{"formula": "Mg4As3", "sg": "I-43d", "case": "neutral As vacancy, 56-atom cell", "xc": "DFT-HSE06", "density of states N(E) averaged over approximately E_F ± 0.4 eV [states/eV per atom]": 0.338}
{"formula": "tetragonal IrCoNi2Al4", "sg": "No. 107", "case": "(100) face, d_slab = 4.0 Å", "xc": "DFT-HSE06", "calculated band gap [eV]": 0.00}
{"formula": "Cd2HgTe3", "sg": "Cmc21", "case": "(110) surface, 13.8 Å film", "xc": "DFT (LDA)", "CBM depth below vacuum [eV]": 4.54}
{"formula": "orthorhombic calcium titanate", "case": "bismuth dopant on a titanium site (BiTi), 1-in-8 replacement", "xc": "DFT-HSE06", "remark": "doubtful", "cell spin magnetic moment [μ_B]": 0.500, "largest on-site spin moment [μ_B]": 0.088}
{"formula": "HfPtPd2Te8", "sg": "P3m1", "case": "neutral Te interstitial, 36-atom cell", "xc": "DFT (LDA)", "density of states N(E) averaged over approximately E_F ± 0.4 eV [states/eV per atom]": 0.425}
{"formula": "Zr3N4", "sg": "R-3m", "case": "(11-20) surface, 8.5 Å film", "xc": "DFT-HSE06", "surface formation energy [J m-2]": 2.13}
{"formula": "tetragonal Zr7TiCo2Ag6", "sg": "No. 107", "xc": "DFT-PBEsol", "magnetic moment [Bohr magnetons per atom]": 0.09}
{"formula": "trigonal Mo3MnAl2C2", "sg": "No. 156", "case": "(11-20) face, d_slab = 4.4 Å", "xc": "DFT-r2SCAN", "density of states N(E) averaged over approximately E_F ± 0.2 eV [states/eV per atom]": 0.494, "spin polarization near the Fermi level [%]": 1.80, "largest on-site spin moment [μ_B]": 3.480}
{"formula": "orthorhombic IrPd", "sg": "No. 70", "xc": "DFT-PBEsol", "Debye temperature derived from elastic moduli [K]": 379.0}
{"formula": "monoclinic Ta2NbIn2Se6", "sg": "No. 5", "case": "lead dopant on a tantalum site (PbTa), 1-in-6 replacement", "xc": "DFT-r2SCAN", "remark": "doubtful: the cells may differ in a second way, such as a distortion that only some of them made, so their differences needn't come from the stated change", "c-axis length [Å]": 9.133, "change in cell volume per atom [%]": 5.471}
{"formula": "tetragonal MnFe2CoNi2", "sg": "No. 123", "case": "(110) face, d_slab = 6.9 Å", "xc": "DFT-r2SCAN", "vacuum work function [eV]": 4.50}
{"formula": "rhombohedral Sc4Ir2Au", "sg": "No. 166", "xc": "DFT (LDA)", "density of states N(E) averaged over approximately E_F ± 0.4 eV [states/eV per atom]": 0.597}
{"formula": "Gd2B3C2", "sg": "Cmmm", "case": "(010) surface, 6.8 Å film", "xc": "DFT-r2SCAN", "magnetic moment [Bohr magnetons per atom]": 2.06}
{"formula": "triclinic Hf2Zr2N3", "sg": "No. 2", "case": "sulfur dopant on a nitrogen site (SN) (next to 2 Hf and 4 Zr), 1-in-12 replacement", "xc": "r²SCAN+D3(BJ)-ATM", "substitution energy [eV]": 2.08}
{"formula": "Heusler Ni2MnIn", "case": "(110) face, d_slab = 4.2 Å", "xc": "DFT-PBEsol", "surface formation energy [J m-2]": 1.53}
{"formula": "monoclinic GaAl3As4", "sg": "No. 8", "case": "neutral arsenic vacancy (VAs) (site 3 of 8), pure-element reservoirs, 32-atom supercell", "xc": "DFT-HSE06", "remark": "doubtful: it includes the strain energy of another functional's geometry", "defect formation enthalpy ΔH_f [eV]": 4.26}
{"formula": "NiAu2", "sg": "I4/mmm", "case": "(110) surface, 10.0 Å film", "xc": "DFT-PBEsol", "⟨d_NN⟩ [Å]": 2.584, "film thickness measured between the outermost atomic centers [Å]": 8.103, "minimum interatomic distance [Å]": 2.539}
{"formula": "monoclinic zinc sulfide", "sg": "No. 8", "xc": "r²SCANh", "calculated largest energy gap near the Fermi level [eV]": 3.567, "calculated energy gap between occupied and unoccupied states [eV]": 3.567, "experiment": "ZnS (sphalerite, F-43m): band gap = 3.6 eV"}
{"formula": "SnZrO3", "sg": "R-3", "xc": "DFT-r2SCAN", "remark": "doubtful: it includes the strain energy of another functional's geometry", "formation energy [eV atom⁻¹]": -2.67}
{"formula": "trigonal Nb2Pt3S8Se2", "sg": "No. 164", "case": "bismuth dopant on a selenium site (BiSe), 1-in-6 replacement", "xc": "DFT (LDA)", "remark": "doubtful: it includes the strain energy of another functional's geometry", "substitution energy [eV]": 0.68}
{"formula": "tetragonal Y2CoZn", "sg": "No. 123", "case": "(110) face, d_slab = 7.2 Å", "xc": "DFT-r2SCAN", "spin polarization near the Fermi level [%]": -10.07, "largest on-site spin moment [μ_B]": 1.451}
{"formula": "tetragonal Sc4Ru3In", "sg": "No. 123", "case": "zirconium dopant on a scandium site (ZrSc), 1-in-16 replacement", "xc": "vdW-DF-C09", "remark": "doubtful: it includes the strain energy of another functional's geometry", "substitution energy [eV]": 0.00}
{"formula": "tetragonal Rb5AuO2Te", "sg": "No. 123", "xc": "MACE-MPA-0 (machine-learned potential)", "elastic stiffness constant C44 [GPa]": 6.92, "ω_max(Γ) of the simulation cell [cm-1]": 513.6, "Poisson's ratio from the Hill-averaged bulk and shear moduli": 0.293, "speed of sound (longitudinal, polycrystalline) [km s⁻¹]": 2.868, "isotropic aggregate V_S [km s⁻¹]": 1.551, "Debye temperature derived from elastic moduli [K]": 158.4}
{"formula": "BiIn3Se6", "sg": "P21/m", "case": "(010) surface, 6.2 Å film", "xc": "MACE-MPA-0+D3(BJ) (machine-learned potential)", "surface formation energy [J m-2]": 0.63}
{"formula": "orthorhombic InGaB2P4", "sg": "No. 38", "case": "neutral antisite phosphorus on the gallium sublattice (PGa), 32 atoms/cell", "xc": "r²SCAN+SOC", "calculated energy gap between occupied and unoccupied states [eV]": 0.000}
{"formula": "Sc6InS4", "sg": "P21/m", "case": "neutral Sc vacancy (3-fold site), 44-atom cell, from the pure elements", "xc": "PET-OMat-S (machine-learned potential)", "defect formation enthalpy ΔH_f [eV]": 1.54}
{"formula": "monoclinic PtSe2Br2", "sg": "No. 12", "case": "sheet, 2-layer", "xc": "r²SCAN+D3(BJ)", "calculated band gap [eV]": 0.93}
{"formula": "tetragonal MnRu2As", "sg": "No. 123", "case": "neutral hydrogen interstitial defect (H_i), 32 atoms/cell", "xc": "DFT-r2SCAN", "remark": "doubtful: two programs disagree under PBEsol", "largest on-site spin moment [μ_B]": 3.650}
{"formula": "hexagonal Mo2Ga2C", "sg": "No. 194", "case": "nickel dopant on a gallium site (NiGa), 1-in-16 replacement", "xc": "DFT-r2SCAN", "substitution energy [eV]": 1.59}
{"formula": "hexagonal Zr4RuAlC2", "sg": "No. 187", "case": "(11-20) face, d_slab = 8.1 Å", "xc": "MS1", "density of states N(E) averaged over approximately E_F ± 0.2 eV [states/eV per atom]": 0.623}
{"formula": "orthorhombic Mg3S2Se", "sg": "No. 71", "case": "tellurium dopant on a sulfur site (TeS), 1-in-18 replacement", "xc": "RS-DDH", "calculated largest energy gap near the Fermi level [eV]": 3.309, "calculated energy gap between occupied and unoccupied states [eV]": 3.309}
{"formula": "monoclinic Hf2Ni2Zn3", "sg": "No. 12", "xc": "DFT-PBEsol", "density of states N(E) averaged over approximately E_F ± 0.2 eV [states/eV per atom]": 0.561, "G_H [GPa]": 62.23, "VRH Young's modulus [GPa]": 163.4, "Poisson's ratio from the Hill-averaged bulk and shear moduli": 0.313, "speed of sound (longitudinal, polycrystalline) [km s⁻¹]": 4.589, "isotropic aggregate V_S [km s⁻¹]": 2.394}